Simulation summary

We ran r2SCAN on Ca-site Cd in Ca₂Rh₃CuSb₄ in C222, #21 (1-in-6 replacement) and found that its lattice parameter a is 6.376 Å, its b is 6.370 Å, its lattice constant c is 10.57 Å, its average nearest-neighbor distance at the 18-coordinate dopant site is 3.553 Å and its relative change in volume per atom is 0.252 %.
When C-site O in α-YC₂ (1-in-16 replacement) is calculated with r2SCAN, the lattice parameter a is 3.681 Å, the lattice constant c is 6.180 Å and the relative change in volume per atom is -0.001 %.
When Au₃In₄Bi₃ in P3m1, #156 is calculated with r2SCAN, the lattice parameter a is 4.492 Å, the lattice constant c is 15.46 Å, the mass density is 10.31 g/cm^3, the mean nearest-neighbour distance is 2.850 Å and the shortest interatomic distance is 2.741 Å.
We ran r2SCAN on Fe₅Pt₄Pd in P2/m, #10 and found that its lattice parameter a is 4.611 Å, its b is 2.735 Å and its lattice constant c is 11.07 Å.
We ran r2SCAN on La₂PdCu₃Ge₄ in P-4m2, #115 and found that its lattice parameter a is 4.312 Å and its lattice constant c is 9.930 Å.
When Zr₂PtS₆ in P-3m1, #164 is calculated with r2SCAN+D3(BJ), the lattice parameter a is 3.622 Å and the lattice constant c is 16.85 Å.
We ran r2SCAN on NaAg₂AlF₆ in R-3, #148 and found that its lattice parameter a is 5.623 Å and its lattice constant c is 13.55 Å.
When Mg-site Bi in rock-salt MgSe in Fm-3m, #225 (1-in-16 replacement) is calculated with r2SCAN, the lattice parameter a is 5.535 Å, the average nearest-neighbor distance at the 6-coordinate dopant site is 2.889 Å and the relative change in volume per atom is 3.495 %.
When P substituting for O in Ca3BSbO3 in P63/mmc (1 in 18) is calculated with r2SCAN, the lattice parameter a is 5.225 Å, the lattice constant c is 12.76 Å, the average distance from the dopant site to its nearest neighbor is 1.842 Å and the relative change in volume per atom is 4.097 %.
When RhCo₇ in Fm-3m, #225 is calculated with r2SCAN, the lattice parameter a is 7.146 Å.
When C-site N (site 2 of 4) in Nb₂W₅C₇ in P-6m2, #187 (3.57% N doping) is calculated with r2SCAN, the lattice parameter a is 2.944 Å, the lattice constant c is 19.96 Å, the average nearest-neighbor distance at the 6-coordinate dopant site is 2.218 Å and the relative change in volume per atom is -0.154 %.
When Mg₅In₂Ga in I4/mmm, #139 is calculated with r2SCAN, the lattice parameter a is 4.473 Å, the lattice constant c is 17.14 Å, the mass density is 4.076 g/cm^3, the mean nearest-neighbour distance is 3.057 Å and the shortest interatomic distance is 3.032 Å.
We ran r2SCAN on Ag-site Zr in AgBC₄N₄ in P-43m, #215 (1-in-4 replacement) and found that its lattice parameter a is 5.716 Å, its average nearest-neighbor distance at the 4-coordinate dopant site is 2.127 Å and its relative change in volume per atom is -1.421 %.
We ran r2SCAN on NaAgIn₂Te₄ in I-42m, #121 and found that its lattice parameter a is 6.423 Å and its lattice constant c is 13.95 Å.
We ran r2SCAN+D3(BJ) on P substituting for S in AgBiSBr2 in Cmcm (1 in 6) and found that its lattice parameter a is 4.045 Å, its b is 13.99 Å, its lattice constant c is 9.187 Å, its average nearest-neighbor distance at the 4-coordinate dopant site is 2.552 Å and its relative change in volume per atom is 0.192 %.
When As-site P (site 1 of 2) in Co₂As in P-62m, #189 (1-in-9 replacement) is calculated with PBEsol, the lattice parameter a is 5.890 Å, the lattice constant c is 3.438 Å, the average nearest-neighbor distance at the 9-coordinate dopant site is 2.245 Å and the relative change in volume per atom is -1.387 %.